Computed values

orthorhombic Ti₇As₂S₂ (space group Imm2, #44), neutral vacancy on the sulfur sublattice, supercell size: 33 atoms by r2SCAN => average outward breathing displacement of the defect's nearest neighbours -0.040 Å, maximum host-atom displacement 0.232 Å
triclinic Sn₂GeTe₄ (space group P1̄, #2), neutral vacancy on the tellurium sublattice (5-fold site), supercell size: 35 atoms by r2SCAN => average outward breathing displacement of the defect's nearest neighbours 0.089 Å, maximum host-atom displacement 0.247 Å